orthorhombic GaAlIn₂O₆ (Imm2) was studied in mBJ, where its average electron effective mass equals 0.43 mₑ.